DFT results

Formula; Symmetry; Functional; Result
CaBi4S7; Cm, #8; r²SCAN+rVV10; "closest Bi–S contact distance 2.66 Å; closest Ca–S contact distance 2.77 Å"
SrMoF5; C2/c, #15; r²SCAN+U; "closest Mo–F contact distance 2.03 Å; closest Sr–F contact distance 2.36 Å"
BaCu2SiS4; I222, #23; r2SCAN; "closest Si–S contact distance 2.14 Å; closest Cu–S contact distance 2.19 Å; closest Ba–S contact distance 3.27 Å"
HgGeSe; P3m1, #156; r²SCAN+rVV10; "closest Ge–Se contact distance 2.53 Å; closest Hg–Ge contact distance 3.44 Å"
Sc2Se2S; Immm, #71; r2SCAN; "closest Sc–S contact distance 2.60 Å; closest Sc–Se contact distance 2.67 Å"
ZrTe4; P4/mcc, #124; r²SCAN+rVV10; "minimum Te–Te interatomic distance 2.87 Å; closest Zr–Te contact distance 3.00 Å"
CsCuUS3; Cmcm, #63; r²SCAN+rVV10; "closest Cu–S contact distance 2.30 Å; closest U–S contact distance 2.70 Å; closest Cs–S contact distance 3.49 Å"
Ag2ZnScF7; Imm2, #44; r2SCAN; "closest Zn–F contact distance 1.97 Å; closest Sc–F contact distance 2.00 Å; closest Ag–F contact distance 2.34 Å"
Tl2TiTeO6; R3, #146; r²SCAN+rVV10; "closest Te–O contact distance 1.93 Å; closest Ti–O contact distance 1.97 Å; closest Tl–O contact distance 2.53 Å"
GePN3; P2_1, #4; r2SCAN; "closest P–N contact distance 1.55 Å; closest Ge–N contact distance 1.74 Å"
MoO(P2O7); C2/m, #12; r²SCAN+rVV10; "closest P–O contact distance 1.46 Å; closest Mo–O contact distance 1.66 Å"
YInF6; Fm-3m; r2SCAN; "closest In–F contact distance 2.07 Å; closest Y–F contact distance 2.17 Å"
Cs3Y2Br9; R-3c, #167; r²SCAN+rVV10; "closest Y–Br contact distance 2.70 Å; closest Cs–Br contact distance 3.82 Å"
Bi2InS4Cl; C2/m, #12; r²SCAN+rVV10; "closest In–S contact distance 2.59 Å; closest Bi–S contact distance 2.68 Å; closest Bi–Cl contact distance 3.12 Å"
Bi3AsSe3; P2_1/m, #11; r²SCAN+rVV10; "closest Bi–Se contact distance 2.74 Å; closest Bi–As contact distance 2.87 Å"
SrCaAl2Si2N6; P1; r2SCAN; "closest Si–N contact distance 1.71 Å; closest Al–N contact distance 1.84 Å; closest Ca–N contact distance 2.43 Å; closest Sr–N contact distance 2.60 Å"
GaAl2N3; Cm, #8; r2SCAN; "closest Al–N contact distance 1.88 Å; closest Ga–N contact distance 1.93 Å"
KNaS; Pnma, #62; r2SCAN; "closest Na–S contact distance 2.81 Å; closest K–S contact distance 3.19 Å"
Na6CdCl8; Fm-3m, #225; r2SCAN; "closest Cd–Cl contact distance 2.65 Å; closest Na–Cl contact distance 2.80 Å"
V3Te2; I4/mmm, #139; r²SCAN+rVV10; "minimum V–V interatomic distance 2.63 Å; closest V–Te contact distance 2.78 Å"
Cs4CaMg3F12; R-3m, #166; r2SCAN; "closest Mg–F contact distance 1.98 Å; closest Ca–F contact distance 2.28 Å; closest Cs–F contact distance 3.04 Å"
ThAsSe; P4/nmm, #129; r2SCAN; "minimum As–As interatomic distance 2.93 Å; closest Th–As contact distance 3.05 Å; closest Th–Se contact distance 3.07 Å"
Ga2CrMoO6; C2/c; r²SCAN+U; "closest Ga–O contact distance 1.82 Å; closest Cr–O contact distance 1.95 Å; closest Mo–O contact distance 2.12 Å"
gamma-TiCu; P4/nmm; r2SCAN; "minimum Cu–Cu interatomic distance 2.54 Å; closest Ti–Cu contact distance 2.62 Å"
MnSiF6; R-3, #148; r²SCAN+U; "closest Si–F contact distance 1.69 Å; closest Mn–F contact distance 2.12 Å"
ScSnMoO6; P4_2nm, #102; r²SCAN+U; "closest Mo–O contact distance 1.93 Å; closest Sn–O contact distance 2.04 Å; closest Sc–O contact distance 2.07 Å"
Rb2HgS2; Pbcm; r²SCAN+rVV10; "closest Hg–S contact distance 2.32 Å; closest Rb–S contact distance 3.22 Å"
HfNBr; Pmmn; r²SCAN+rVV10; "closest Hf–N contact distance 2.12 Å; closest Hf–Br contact distance 2.73 Å"
Fe9O10; P-1, #2; r²SCAN+U; closest Fe–O contact distance 2.02 Å
BaCo2V2O8; I4_1/acd, #142; r²SCAN+U; "closest V–O contact distance 1.70 Å; closest Co–O contact distance 2.06 Å; closest Ba–O contact distance 2.76 Å"
Ho3SbO3; C2/m, #12; r2SCAN; "closest Ho–O contact distance 2.18 Å; closest Ho–Sb contact distance 3.14 Å"
UNiSn; F-43m, #216; r2SCAN; "closest Ni–Sn contact distance 2.77 Å; closest U–Ni contact distance 2.77 Å"